{"formula": "monoclinic Ag4SCl2", "sg": "P2_1/m, no. 11", "xc": "r2SCAN+rVV10", "b-axis hole effective mass [m_e]": 0.84, "hole effective mass along the a axis [m_e]": 2.0, "effective mass of holes along c* [m_e]": 14}
{"formula": "tetragonal Cs2MgF4", "sg": "I4/mmm, no. 139", "xc": "DFT (r2SCAN)", "valence-band hole effective mass within the ab plane [m_e]": 2.8, "hole effective mass along c [m_e]": 14}
{"formula": "orthorhombic BaYScO4", "sg": "Pnma, no. 62", "xc": "DFT (r2SCAN)", "b-axis hole effective mass [m_e]": 0.80, "hole effective mass along the a axis [m_e]": 23, "hole effective mass along c [m_e]": 39}
{"formula": "monoclinic Na2SrPuBr8", "sg": "P2/m, no. 10", "xc": "r2SCAN+rVV10", "m_h* at 11° from [101] [m_e]": 2.4, "m_h* at 10° from [10−1] [m_e]": 14}
{"formula": "monoclinic Ni2PtF8", "sg": "C2/m, no. 12", "xc": "r2SCAN+U", "effective mass of holes along c* [m_e]": 9.3, "b-axis hole effective mass [m_e]": 10, "hole effective mass along the a axis [m_e]": 21}
{"formula": "rhombohedral SrBi2SnO6", "sg": "R3, no. 146", "xc": "DFT (r2SCAN)", "valence-band hole effective mass within the ab plane [m_e]": 11, "hole effective mass along c [m_e]": 18}
{"formula": "monoclinic LiFe(SeO4)Cl", "sg": "P2_1/m, no. 11", "xc": "r2SCAN+U", "hole effective mass along the a axis [m_e]": 27}
{"formula": "triclinic Rb2Al2O(AsO4)2", "sg": "P-1, no. 2", "xc": "DFT (r2SCAN)", "m_h* (16° from b) [m_e]": 6.2, "effective hole mass along a direction 13° from the a axis [m_e]": 8.2, "m* of holes at 14° from the normal to (001) [m_e]": 13}
{"formula": "orthorhombic YCuZrS4", "sg": "Imma, no. 74", "xc": "DFT (r2SCAN)", "hole effective mass along the a axis [m_e]": 0.29, "hole effective mass along c [m_e]": 0.82, "b-axis hole effective mass [m_e]": 1.9}
{"formula": "hexagonal Ca(SH)I", "sg": "P6_3mc, no. 186", "xc": "r2SCAN+rVV10", "valence-band hole effective mass within the ab plane [m_e]": 1.2, "hole effective mass along c [m_e]": 2.7}
{"formula": "rhombohedral SrHfO3 (strontium hafnate)", "sg": "R-3c, no. 167", "xc": "DFT (r2SCAN)", "valence-band hole effective mass within the ab plane [m_e]": 2.6, "hole effective mass along c [m_e]": 3.2}
{"formula": "monoclinic Na3IrF6", "sg": "P2_1/c, no. 14", "xc": "DFT (r2SCAN)", "m_h* at 25° from [101] [m_e]": 49}